r²SCAN run on RhSc3 (Pnma) finished: free-carrier plasma frequency = 1.79 eV, RMS Fermi velocity = 1.79 ×10⁵ m/s, figure of merit ρ0λ = 29.9 ×10⁻¹⁶ Ω m², smallest principal plasma frequency = 1.67 eV, maximum plasma energy ħω_p = 2.00 eV, resistivity–mean free path product along the best axis = 24.3 ×10⁻¹⁶ Ω m²
r²SCAN run on LaYNiRh (Amm2) finished: free-carrier plasma frequency = 4.05 eV, RMS Fermi velocity = 4.92 ×10⁵ m/s, figure of merit ρ0λ = 15.2 ×10⁻¹⁶ Ω m², smallest principal plasma frequency = 3.69 eV, maximum plasma energy ħω_p = 4.31 eV, resistivity–mean free path product along the best axis = 13.9 ×10⁻¹⁶ Ω m²
r²SCAN run on Hf2V3Ge (P63/mmc) finished: free-carrier plasma frequency = 1.47 eV, RMS Fermi velocity = 1.74 ×10⁵ m/s, figure of merit ρ0λ = 44.8 ×10⁻¹⁶ Ω m², smallest principal plasma frequency = 1.35 eV, maximum plasma energy ħω_p = 1.68 eV, resistivity–mean free path product along the best axis = 36.1 ×10⁻¹⁶ Ω m²
r²SCAN run on PdLaGe2 (Cmcm) finished: free-carrier plasma frequency = 4.21 eV, RMS Fermi velocity = 6.62 ×10⁵ m/s, figure of merit ρ0λ = 19.0 ×10⁻¹⁶ Ω m², smallest principal plasma frequency = 2.77 eV, maximum plasma energy ħω_p = 4.87 eV, resistivity–mean free path product along the best axis = 14.8 ×10⁻¹⁶ Ω m²
r²SCAN run on LaAs2P3 (P2_1/m) finished: free-carrier plasma frequency = 0.48 eV, RMS Fermi velocity = 2.07 ×10⁵ m/s, figure of merit ρ0λ = 469 ×10⁻¹⁶ Ω m², smallest principal plasma frequency = 0.32 eV, maximum plasma energy ħω_p = 0.55 eV, resistivity–mean free path product along the best axis = 366 ×10⁻¹⁶ Ω m²
r²SCAN run on Ba2AgZn4Ge3 (P-4m2) finished: free-carrier plasma frequency = 3.16 eV, RMS Fermi velocity = 4.72 ×10⁵ m/s, figure of merit ρ0λ = 31.2 ×10⁻¹⁶ Ω m², smallest principal plasma frequency = 2.58 eV, maximum plasma energy ħω_p = 3.41 eV, resistivity–mean free path product along the best axis = 27.8 ×10⁻¹⁶ Ω m²
r²SCAN run on AlIr4Y2Si3 (P-4m2) finished: free-carrier plasma frequency = 3.98 eV, RMS Fermi velocity = 4.18 ×10⁵ m/s, figure of merit ρ0λ = 14.4 ×10⁻¹⁶ Ω m², smallest principal plasma frequency = 2.99 eV, maximum plasma energy ħω_p = 4.39 eV, resistivity–mean free path product along the best axis = 12.4 ×10⁻¹⁶ Ω m²
r²SCAN run on Ta14Al (P42/mnm) finished: free-carrier plasma frequency = 1.99 eV, RMS Fermi velocity = 2.04 ×10⁵ m/s, figure of merit ρ0λ = 27.8 ×10⁻¹⁶ Ω m², smallest principal plasma frequency = 1.99 eV, maximum plasma energy ħω_p = 2.00 eV, resistivity–mean free path product along the best axis = 26.8 ×10⁻¹⁶ Ω m²
r2SCAN+rVV10 run on VW2Se4S2 (P3m1) finished: free-carrier plasma frequency = 0.69 eV, RMS Fermi velocity = 1.94 ×10⁵ m/s, figure of merit ρ0λ = 208 ×10⁻¹⁶ Ω m², smallest principal plasma frequency = 0.22 eV, maximum plasma energy ħω_p = 0.84 eV, resistivity–mean free path product along the best axis = 145 ×10⁻¹⁶ Ω m²
r²SCAN run on MnRuRh6 (P4/mmm) finished: free-carrier plasma frequency = 4.86 eV, RMS Fermi velocity = 3.66 ×10⁵ m/s, figure of merit ρ0λ = 8.72 ×10⁻¹⁶ Ω m², smallest principal plasma frequency = 4.51 eV, maximum plasma energy ħω_p = 5.02 eV, resistivity–mean free path product along the best axis = 8.49 ×10⁻¹⁶ Ω m²
r²SCAN run on Cu5Au2Ga (I4/mmm) finished: free-carrier plasma frequency = 7.83 eV, RMS Fermi velocity = 10.6 ×10⁵ m/s, figure of merit ρ0λ = 8.59 ×10⁻¹⁶ Ω m², smallest principal plasma frequency = 7.68 eV, maximum plasma energy ħω_p = 7.91 eV, resistivity–mean free path product along the best axis = 8.25 ×10⁻¹⁶ Ω m²
r²SCAN run on Sc2RuAg (P4/mmm) finished: free-carrier plasma frequency = 5.06 eV, RMS Fermi velocity = 6.03 ×10⁵ m/s, figure of merit ρ0λ = 12.3 ×10⁻¹⁶ Ω m², smallest principal plasma frequency = 4.22 eV, maximum plasma energy ħω_p = 6.40 eV, resistivity–mean free path product along the best axis = 7.82 ×10⁻¹⁶ Ω m²
r2SCAN+rVV10 run on IrLa4S3 (Cmmm) finished: free-carrier plasma frequency = 2.63 eV, RMS Fermi velocity = 3.31 ×10⁵ m/s, figure of merit ρ0λ = 25.3 ×10⁻¹⁶ Ω m², smallest principal plasma frequency = 2.18 eV, maximum plasma energy ħω_p = 3.17 eV, resistivity–mean free path product along the best axis = 18.0 ×10⁻¹⁶ Ω m²
r²SCAN run on Ga3IrRh2Zr3 (P-62m) finished: free-carrier plasma frequency = 3.35 eV, RMS Fermi velocity = 3.73 ×10⁵ m/s, figure of merit ρ0λ = 18.0 ×10⁻¹⁶ Ω m², smallest principal plasma frequency = 2.60 eV, maximum plasma energy ħω_p = 4.49 eV, resistivity–mean free path product along the best axis = 11.3 ×10⁻¹⁶ Ω m²
r²SCAN run on Pb2YLi (P4/mmm) finished: free-carrier plasma frequency = 5.27 eV, RMS Fermi velocity = 8.34 ×10⁵ m/s, figure of merit ρ0λ = 15.9 ×10⁻¹⁶ Ω m², smallest principal plasma frequency = 4.57 eV, maximum plasma energy ħω_p = 5.58 eV, resistivity–mean free path product along the best axis = 15.1 ×10⁻¹⁶ Ω m²
r2SCAN+rVV10 run on Bi4SnIn2Ba2 (C2/m) finished: free-carrier plasma frequency = 3.49 eV, RMS Fermi velocity = 6.26 ×10⁵ m/s, figure of merit ρ0λ = 27.7 ×10⁻¹⁶ Ω m², smallest principal plasma frequency = 1.90 eV, maximum plasma energy ħω_p = 4.56 eV, resistivity–mean free path product along the best axis = 16.5 ×10⁻¹⁶ Ω m²
r2SCAN+rVV10 run on CuGe2Se4 (P-42m) finished: free-carrier plasma frequency = 3.41 eV, RMS Fermi velocity = 5.59 ×10⁵ m/s, figure of merit ρ0λ = 24.6 ×10⁻¹⁶ Ω m², smallest principal plasma frequency = 2.56 eV, maximum plasma energy ħω_p = 3.76 eV, resistivity–mean free path product along the best axis = 21.3 ×10⁻¹⁶ Ω m²
r²SCAN run on Y6P3Se2S (C2/m) finished: free-carrier plasma frequency = 4.36 eV, RMS Fermi velocity = 7.21 ×10⁵ m/s, figure of merit ρ0λ = 19.5 ×10⁻¹⁶ Ω m², smallest principal plasma frequency = 3.78 eV, maximum plasma energy ħω_p = 4.74 eV, resistivity–mean free path product along the best axis = 17.1 ×10⁻¹⁶ Ω m²
r²SCAN run on NiCu3Se4 (P-43m) finished: free-carrier plasma frequency = 2.95 eV, RMS Fermi velocity = 2.84 ×10⁵ m/s, figure of merit ρ0λ = 17.6 ×10⁻¹⁶ Ω m²
r²SCAN run on La2Zn3InGa4 (P-4m2) finished: free-carrier plasma frequency = 3.98 eV, RMS Fermi velocity = 6.55 ×10⁵ m/s, figure of merit ρ0λ = 23.2 ×10⁻¹⁶ Ω m², smallest principal plasma frequency = 2.59 eV, maximum plasma energy ħω_p = 4.52 eV, resistivity–mean free path product along the best axis = 19.3 ×10⁻¹⁶ Ω m²
r²SCAN run on Pt2Rh3V4 (C2/m) finished: free-carrier plasma frequency = 2.51 eV, RMS Fermi velocity = 2.10 ×10⁵ m/s, figure of merit ρ0λ = 18.2 ×10⁻¹⁶ Ω m², smallest principal plasma frequency = 2.11 eV, maximum plasma energy ħω_p = 2.75 eV, resistivity–mean free path product along the best axis = 15.9 ×10⁻¹⁶ Ω m²
r²SCAN run on InFeMn7Nb3 (P3m1) finished: free-carrier plasma frequency = 1.18 eV, RMS Fermi velocity = 1.01 ×10⁵ m/s, figure of merit ρ0λ = 38.6 ×10⁻¹⁶ Ω m², smallest principal plasma frequency = 1.10 eV, maximum plasma energy ħω_p = 1.22 eV, resistivity–mean free path product along the best axis = 36.1 ×10⁻¹⁶ Ω m²
r²SCAN run on Ba2Sr2Ga3 (C2/m) finished: free-carrier plasma frequency = 2.67 eV, RMS Fermi velocity = 3.88 ×10⁵ m/s, figure of merit ρ0λ = 29.2 ×10⁻¹⁶ Ω m², smallest principal plasma frequency = 1.78 eV, maximum plasma energy ħω_p = 3.61 eV, resistivity–mean free path product along the best axis = 18.8 ×10⁻¹⁶ Ω m²
r²SCAN run on ZnAu5Pd4 (P4/mmm) finished: free-carrier plasma frequency = 5.93 eV, RMS Fermi velocity = 7.27 ×10⁵ m/s, figure of merit ρ0λ = 11.4 ×10⁻¹⁶ Ω m², smallest principal plasma frequency = 5.64 eV, maximum plasma energy ħω_p = 6.08 eV, resistivity–mean free path product along the best axis = 10.2 ×10⁻¹⁶ Ω m²
r²SCAN run on Ti6MoCo5 (Immm) finished: free-carrier plasma frequency = 3.35 eV, RMS Fermi velocity = 3.39 ×10⁵ m/s, figure of merit ρ0λ = 16.1 ×10⁻¹⁶ Ω m², smallest principal plasma frequency = 3.30 eV, maximum plasma energy ħω_p = 3.44 eV, resistivity–mean free path product along the best axis = 15.3 ×10⁻¹⁶ Ω m²
r²SCAN run on Er4Ir7Ge6 (Im-3m) finished: free-carrier plasma frequency = 2.59 eV, RMS Fermi velocity = 3.82 ×10⁵ m/s, figure of merit ρ0λ = 30.2 ×10⁻¹⁶ Ω m²
r²SCAN run on Mn2Ba2S5 (P4/mmm) finished: free-carrier plasma frequency = 2.73 eV, RMS Fermi velocity = 4.56 ×10⁵ m/s, figure of merit ρ0λ = 34.0 ×10⁻¹⁶ Ω m², smallest principal plasma frequency = 0.03 eV, maximum plasma energy ħω_p = 3.34 eV, resistivity–mean free path product along the best axis = 22.7 ×10⁻¹⁶ Ω m²
r²SCAN run on AlY5 (Cmmm) finished: free-carrier plasma frequency = 2.24 eV, RMS Fermi velocity = 2.31 ×10⁵ m/s, figure of merit ρ0λ = 24.3 ×10⁻¹⁶ Ω m², smallest principal plasma frequency = 1.62 eV, maximum plasma energy ħω_p = 2.55 eV, resistivity–mean free path product along the best axis = 18.3 ×10⁻¹⁶ Ω m²
r²SCAN run on ZnPt2Ni (Pmmm) finished: free-carrier plasma frequency = 4.35 eV, RMS Fermi velocity = 5.18 ×10⁵ m/s, figure of merit ρ0λ = 15.5 ×10⁻¹⁶ Ω m², smallest principal plasma frequency = 3.97 eV, maximum plasma energy ħω_p = 4.66 eV, resistivity–mean free path product along the best axis = 12.9 ×10⁻¹⁶ Ω m²
r²SCAN run on Ag2Mg3Sc3 (Pmmm) finished: free-carrier plasma frequency = 3.69 eV, RMS Fermi velocity = 3.99 ×10⁵ m/s, figure of merit ρ0λ = 15.5 ×10⁻¹⁶ Ω m², smallest principal plasma frequency = 3.41 eV, maximum plasma energy ħω_p = 4.15 eV, resistivity–mean free path product along the best axis = 13.0 ×10⁻¹⁶ Ω m²
r²SCAN run on VNiIr2 (R-3m) finished: free-carrier plasma frequency = 3.41 eV, RMS Fermi velocity = 3.18 ×10⁵ m/s, figure of merit ρ0λ = 15.4 ×10⁻¹⁶ Ω m², smallest principal plasma frequency = 3.31 eV, maximum plasma energy ħω_p = 3.61 eV, resistivity–mean free path product along the best axis = 13.3 ×10⁻¹⁶ Ω m²
r²SCAN run on PuBeCeN3 (P2_1/m) finished: free-carrier plasma frequency = 1.09 eV, RMS Fermi velocity = 0.86 ×10⁵ m/s, figure of merit ρ0λ = 40.9 ×10⁻¹⁶ Ω m², smallest principal plasma frequency = 0.63 eV, maximum plasma energy ħω_p = 1.62 eV, resistivity–mean free path product along the best axis = 18.9 ×10⁻¹⁶ Ω m²